| compound | system | functional | remark | enthalpy at 298 K with respect to the infinitely separated reactants [kJ/mol] |
|---|---|---|---|---|
| intermediate of the gas-phase ligand exchange Ir(acac)(cod) + BCl3 → Ir(cod)Cl + BCl2OC(CH3)(CHC(CH3)(O)) | singlet, with both the old and the new bonds; acac: acetylacetonate, cod: 1,5-cyclooctadiene | PW6B95-D3(BJ)//ωB97X-D3(BJ) | not checked against measurements | -41.6 |
| reactant complex of the gas-phase ligand exchange ScCp2Cl + Si2H6 → ScHCp2 + SiH3SiH2Cl | singlet | PBE0-D3(BJ)//ωB97X-D3(BJ) | not checked against measurements | -31.1 |
| reactant complex of the gas-phase abstraction W((CH3)3CN)2(N(CH3)2)2 + H → W(CH3C(CH2)(CH3)N)((CH3)3CN)(N(CH3)2)2 + H2 | doublet | PW6B95-D3(BJ)//ωB97X-D3(BJ) | not checked against measurements | -45.3 |
| product complex of the gas-phase protolysis Ru(Me-amd)2(CO)2 + HI → Ru(Me-amd)I(CO)2 + HMe-amd | singlet; HMe-amd: N,N'-dimethylacetamidine, Me-amd: N,N'-dimethylacetamidinate | PBE0-D3(BJ)//ωB97X-D3(BJ) | not checked against measurements | -156.9 |
| intermediate of the gas-phase oxidative addition Pt(acac)2 + CH4 → PtH(acac)2(CH3) | singlet, with both the old and the new bonds; acac: acetylacetonate | PBE0-D3(BJ)//ωB97X-D3(BJ) | not checked against measurements | 149.9 |
| gas-phase adduct of VCl₄ with H₂O₂ preceding protonolysis to V(OOH)Cl₃ and HCl | doublet | PW6B95-D3(BJ)//ωB97X-D3(BJ) | not checked against measurements | -32.6 |
| gas-phase MoOCl₄···SiH₃OSiOSiH₃ prereaction complex leading to MoO(SiCl(OSiH₃)₂)Cl₃ | singlet; second reactant: a molecular model of a twofold Si, which is a silylene; surface modeled: silica | ωB97M-V//ωB97X-D3(BJ) | not checked against measurements | -47.2 |
| an intermediate of the gas-phase ligand exchange PtHCl(CO)2 + SiH4 → PtH2(CO)2 + SiH3Cl | singlet, whose only reacting bonds are the old Pt-Cl and the new Pt-H | PW6B95-D3(BJ)//ωB97X-D3(BJ) | not checked against measurements | 9.2 |
| reactant complex of the gas-phase abstraction Rh(EtCp)(chd) + CH3 → Rh(cyclo[C(CH2CH2)CHCHCHCH])(chd) + CH4 | doublet; chd: 1,3-cyclohexadiene | ωB97M-V//ωB97X-D3(BJ) | not checked against measurements | -5.2 |
| reactant complex (RC) of the oxidative addition RhH(CO)₃(g) + PH₃(g) → RhH₂(PH₂)(CO)₃(g) | singlet | PBE0-D3(BJ)//ωB97X-D3(BJ) | not checked against measurements | -81.8 |
| the reactant complex of the gas-phase ligand exchange Ti(N(CH3)2)2Cl2 + Al(CH3)3 → Ti(N(CH3)2)2(CH3)Cl + Al(CH3)2Cl | singlet | PBE0-D3(BJ)//ωB97X-D3(BJ) | not checked against measurements | -72.4 |
| gas-phase adduct of MoO₂I₂ with H₂O₂ preceding protonolysis to MoO₂(OOH)I and HI | singlet | PBE0-D3(BJ)//ωB97X-D3(BJ) | not checked against measurements | -30.4 |
| gas-phase adduct of SiH₂IOH with H₂O preceding protonolysis to SiH₂(OH)₂ and HI | singlet | ωB97M-V//ωB97X-D3(BJ) | not checked against measurements | -29.1 |
| product complex of the gas-phase ligand exchange MoCp2Cl2 + BH3 → MoHCp2Cl + BH2Cl | singlet | ωB97M-V//ωB97X-D3(BJ) | not checked against measurements | -113.9 |
| product complex of the vapor-phase ligand redistribution AlH(CH₃)₂ + SiF₄ → AlH(CH₃)F + SiF₃CH₃ | singlet | ωB97M-V//ωB97X-D3(BJ) | not checked against measurements | -114.3 |
| pre-reaction complex of the gas-phase ligand exchange SiBr₄ + AlI₃ → SiBr₃I + AlBrI₂ | singlet | PW6B95-D3(BJ)//ωB97X-D3(BJ) | not checked against measurements | -32.8 |
| the reactant complex of the gas-phase ligand exchange PtF6 + SiH3N(CH3)2 → Pt(N(CH3)2)F5 + SiH3F | triplet | PBE0-D3(BJ)//ωB97X-D3(BJ) | not checked against measurements; strong spin-orbit coupling is left out | -246.9 |
| gas-phase adduct of SiF₄ with (CH₃)₂NNH₂ preceding protonolysis to SiF₃NHN(CH₃)₂ and HF | singlet | r2SCAN-D4//ωB97X-D3(BJ) | not checked against measurements | -54.7 |
| gas-phase adduct of WBr₃F₂ with HF preceding protonolysis to WBr₂F₃ and HBr | doublet | r2SCAN-D4//ωB97X-D3(BJ) | not checked against measurements; strong spin-orbit coupling is left out | -50.2 |
| product complex of the gas-phase ligand exchange PtCl₂(CO)₂ + Al(N(CH₃)₂)3 → Pt(N(CH₃)₂)Cl(CO)₂ + Al(N(CH₃)₂)2Cl | singlet | PBE0-D3(BJ)//ωB97X-D3(BJ) | not checked against measurements | -154.6 |
| the reactant complex of the gas-phase protolysis TaBr2F3 + HF → TaBrF4 + HBr | singlet | PBE0-D3(BJ)//ωB97X-D3(BJ) | not checked against measurements | -29.8 |
| the reactant complex of the gas-phase abstraction GaF3 + GeH3 → GaF2 + GeH3F | doublet | PBE0-D3(BJ)//ωB97X-D3(BJ) | not checked against measurements | -50.9 |
| the product complex of the gas-phase protolysis Ir(CH2CHCHCH2)Cp + N2H4 → Ir(CH2CHCHCH2)(NH2NH) + CpH | singlet | PW6B95-D3(BJ)//ωB97X-D3(BJ) | not checked against measurements | 86.9 |
| the reactant complex of the gas-phase protolysis Al(CH3)2Cl + (CH3)3CNH2 → Al((CH3)3CNH)(CH3)Cl + CH4 | singlet | r2SCAN-D4//ωB97X-D3(BJ) | not checked against measurements | -129.5 |